First-principles data

When W2Mo4Co3Ru (Amm2) is calculated with DFT (r2SCAN), the density is 12.09 g/cm³, the mean distance to the nearest neighbour is 2.605 Å, the lattice constant a is 4.443 Å, the lattice constant b is 4.444 Å, the lattice constant c is 14.33 Å and the mean distance from Co to its 14 nearest neighbours is 2.778 Å. When intermetallic Ti2MoNbRu4 (P4/mmm, tetragonal) is calculated with DFT (r2SCAN), the density is 9.618 g/cm³, the mean distance to the nearest neighbour is 2.674 Å, the lattice constant a is 4.332 Å, the lattice constant c is 6.337 Å and the mean distance from the Mo site to its 8 nearest neighbours is 2.703 Å. We ran hybrid DFT (HSE06) on NaKF2 (sodium potassium fluoride) (R-3m, rhombohedral) and found that its density is 2.637 g/cm³, its mean distance to the nearest neighbour is 2.458 Å, its lattice constant a is 3.525 Å, its lattice constant c is 17.57 Å and its mean distance from the Na site to its 6 nearest neighbours is 2.404 Å. We ran DFT (r2SCAN) on SrCdO2 (R-3m) and found that its density is 6.486 g/cm³, its mean distance to the nearest neighbour is 2.436 Å, its lattice constant a is 3.520 Å, its lattice constant c is 16.61 Å and its mean distance from the Cd site to its 6 nearest neighbours is 2.413 Å. We ran DFT (r2SCAN) on CNV2 (P3m1, trigonal) and found that its density is 6.055 g/cm³, its mean distance to the nearest neighbour is 2.046 Å, its lattice constant a is 2.912 Å, its lattice constant c is 14.33 Å and its mean distance from the V site to its 6 nearest neighbours is 2.062 Å. We ran DFT (r2SCAN) on Al7As2P2Sb3 (R3m, rhombohedral) and found that its density is 3.655 g/cm³, its mean distance to the nearest neighbour is 2.476 Å, its lattice constant a is 4.122 Å, its lattice constant c is 70.94 Å and its mean distance from the Al site to its 4 nearest neighbours is 2.530 Å. When intermetallic Ca2ZnAl (Cmcm, orthorhombic) is calculated with DFT (r2SCAN), the density is 2.883 g/cm³, the mean distance to the nearest neighbour is 2.874 Å, the lattice constant a is 9.197 Å, the lattice constant b is 7.612 Å, the lattice constant c is 5.678 Å and the mean distance from the Zn site to its 2 nearest neighbours is 2.612 Å. When CaMgF4 (calcium magnesium fluoride) (I41/a, tetragonal) is calculated with DFT (r2SCAN), the density is 3.136 g/cm³, the mean distance to the nearest neighbour is 1.976 Å, the lattice constant a is 5.227 Å, the lattice constant c is 10.88 Å and the mean distance from the Mg site to its 4 nearest neighbours is 1.907 Å. When Sc3AlN4 (Pm-3m) (-2.25% uniaxial strain along [001]) is calculated with hybrid DFT (HSE06), the density is 4.267 g/cm³, the mean distance to the nearest neighbour is 2.156 Å, the shortest distance from Al to its first shell of neighbours is 2.156 Å, the longest distance from Al to its first shell of neighbours is 2.217 Å and the mean transverse strain is 0.552 %. We ran DFT (r2SCAN) on Bi3Ga4InP2 (R3m, rhombohedral) and found that its density is 6.377 g/cm³, its mean distance to the nearest neighbour is 2.535 Å, its lattice constant a is 4.300 Å, its lattice constant c is 52.82 Å and its mean distance from the Bi site to its 4 nearest neighbours is 2.711 Å. We ran DFT (r2SCAN) on Al7Sb (aluminum antimonide) (P-6m2, hexagonal) and found that its density is 3.649 g/cm³, its mean distance to the nearest neighbour is 2.850 Å, its lattice constant a is 5.767 Å, its lattice constant c is 4.908 Å and its mean distance from the Al site to its 12 nearest neighbours is 2.923 Å. When intermetallic MgZrZn (P4/nmm, tetragonal) is calculated with DFT (r2SCAN), the density is 5.134 g/cm³, the mean distance to the nearest neighbour is 2.856 Å, the lattice constant a is 3.121 Å, the lattice constant c is 12.02 Å and the mean distance from the Zr site to its 13 nearest neighbours is 3.143 Å. We ran DFT (r2SCAN) on AgORb5STe (P4mm, tetragonal) and found that its density is 3.240 g/cm³, its mean distance to the nearest neighbour is 2.770 Å, its lattice constant a is 5.915 Å, its lattice constant c is 10.41 Å and its mean distance from the Ag site to its first shell of neighbours is 2.019 Å. When BiInS6Sb2 (Cm, monoclinic) is calculated with r²SCAN+D3(BJ), the density is 5.144 g/cm³, the mean distance to the nearest neighbour is 2.613 Å, the lattice constant a is 18.64 Å, the lattice constant b is 3.879 Å, the lattice constant c is 6.830 Å and the β of the conventional cell is 96.74 °. When SrMg2Se3 (strontium magnesium selenide) (Immm, orthorhombic) is calculated with DFT (r2SCAN), the density is 4.285 g/cm³, the mean distance to the nearest neighbour is 2.757 Å, the lattice constant a is 4.016 Å, the lattice constant b is 5.920 Å, the lattice constant c is 12.16 Å and the mean distance from the Sr site to its 6 nearest neighbours is 3.007 Å. We ran DFT (r2SCAN) on Cd5STe4 (R3m, rhombohedral) and found that its density is 5.532 g/cm³, its mean distance to the nearest neighbour is 2.748 Å, its lattice constant a is 4.542 Å and its mean distance from the Cd site to its 4 nearest neighbours is 2.785 Å. We ran r²SCAN+D3(BJ) on SSeTe2Zr2 (P3m1, trigonal) and found that its density is 5.550 g/cm³, its mean distance to the nearest neighbour is 2.735 Å, its lattice constant a is 3.844 Å and its mean distance from the Zr site to its first shell of neighbours is 2.744 Å. We ran DFT (r2SCAN) on Zn4S3O (P63mc) and found that its density is 4.469 g/cm³, its mean distance to the nearest neighbour is 2.119 Å, its lattice constant a is 7.320 Å, its lattice constant c is 5.985 Å, its mean distance from O to its 4 nearest neighbours is 2.011 Å and its mean distance from S to its 4 nearest neighbours is 2.328 Å. When NiIn2 (P4/mmm) is calculated with DFT (r2SCAN), the density is 8.192 g/cm³, the mean distance to the nearest neighbour is 2.669 Å, the lattice constant a is 4.437 Å, the lattice constant c is 2.969 Å and the mean distance from the Ni site to its 10 nearest neighbours is 2.729 Å. When intermetallic HfZrHg2 (P4mm, tetragonal) is calculated with DFT (r2SCAN), the density is 13.00 g/cm³, the mean distance to the nearest neighbour is 3.006 Å, the lattice constant a is 3.663 Å, the lattice constant c is 6.387 Å and the mean distance from the Hg site to its 14 nearest neighbours is 3.234 Å. We ran DFT (r2SCAN) on BeMgCd2Te4 (beryllium magnesium cadmium telluride) (Cm, monoclinic) and found that its density is 5.071 g/cm³, its mean distance to the nearest neighbour is 2.641 Å, its lattice constant a is 14.79 Å, its lattice constant b is 4.431 Å, its lattice constant c is 7.784 Å and its β of the conventional cell is 99.41 °. When YAl2S3 (P-3m1) is calculated with DFT (PBEsol), the density is 3.788 g/cm³, the mean distance to the nearest neighbour is 2.539 Å, the lattice constant a is 3.521 Å, the lattice constant c is 9.761 Å and the mean distance from the Al site to its 6 nearest neighbours is 2.502 Å. We ran DFT (r2SCAN) on ScAuO (scandium gold oxide) (P4/nmm, tetragonal) and found that its density is 9.319 g/cm³, its mean distance to the nearest neighbour is 2.329 Å, its lattice constant a is 3.664 Å, its lattice constant c is 6.846 Å and its mean distance from the Sc site to its 4 nearest neighbours is 2.085 Å. We ran rVV10 on SSe3Sn2 (C2/m, monoclinic) and found that its density is 5.335 g/cm³, its mean distance to the nearest neighbour is 2.719 Å, its lattice constant a is 13.75 Å, its lattice constant b is 3.887 Å, its lattice constant c is 13.44 Å and its β of the conventional cell is 118.7 °. When SrSnO3 (strontium tin oxide) (R-3, rhombohedral) is calculated with DFT (r2SCAN), the density is 5.741 g/cm³, the mean distance to the nearest neighbour is 2.139 Å, the lattice constant a is 5.610 Å, the lattice constant c is 16.20 Å and the mean distance from the Sr site to its 6 nearest neighbours is 2.533 Å. As measured, SrSnO3 (perovskite, Pnma) has a density of 6.434 g/cm³ (from unit-cell volume). When As6BeGe3Zn2 (C2, monoclinic) is calculated with DFT (r2SCAN), the density is 5.184 g/cm³, the mean distance to the nearest neighbour is 2.357 Å, the lattice constant a is 12.43 Å, the lattice constant b is 5.569 Å, the lattice constant c is 7.871 Å and the β of the conventional cell is 108.4 °. We ran DFT (r2SCAN) on intermetallic LuSc3In4 (I4/mmm, tetragonal) and found that its density is 6.980 g/cm³, its mean distance to the nearest neighbour is 3.149 Å, its lattice constant a is 6.543 Å, its lattice constant c is 8.549 Å, its mean distance from Sc to its 12 nearest neighbours is 3.190 Å and its mean distance from Lu to its 12 nearest neighbours is 3.190 Å. We ran HSE06+D3 on Se (elemental selenium) (P3221, trigonal) and found that its density is 4.210 g/cm³, its mean distance to the nearest neighbour is 2.333 Å, its lattice constant a is 8.187 Å, its lattice constant c is 4.829 Å and its mean distance from the Se site to its 2 nearest neighbours is 2.333 Å. In experiments on Se (β, P21/c), the density is 4.8 g/cm³. When Pb3Ge5 (lead germanide) (Pmm2, orthorhombic) is calculated with DFT (r2SCAN), the density is 6.953 g/cm³, the mean distance to the nearest neighbour is 2.591 Å, the lattice constant a is 4.232 Å, the lattice constant b is 8.773 Å, the lattice constant c is 6.334 Å and the mean distance from the Pb site to its 4 nearest neighbours is 2.815 Å. When VW2B2 (vanadium tungsten boride) (P4/mbm, tetragonal) is calculated with DFT (r2SCAN), the density is 13.52 g/cm³, the mean distance to the nearest neighbour is 2.166 Å, the lattice constant a is 5.875 Å, the lattice constant c is 3.133 Å and the mean distance from the W site to its 6 nearest neighbours is 2.346 Å. We ran hybrid DFT (HSE06) on Al3InO4 (aluminum indium oxide) (Amm2, orthorhombic) and found that its density is 3.861 g/cm³, its mean distance to the nearest neighbour is 1.931 Å, its lattice constant a is 5.060 Å, its lattice constant b is 5.060 Å, its lattice constant c is 8.729 Å and its mean distance from In to its 4 nearest neighbours is 2.221 Å. We ran HSE06+D3 on GaS (gallium monosulfide) (Fmm2, orthorhombic) and found that its density is 3.818 g/cm³, its mean distance to the nearest neighbour is 2.326 Å, its lattice constant a is 3.587 Å, its lattice constant b is 15.95 Å, its lattice constant c is 6.191 Å and its mean distance from the Ga site to its first shell of neighbours is 2.326 Å. In experiments on GaS (P63/mmc), the density is 3.86 g/cm³ (298 K).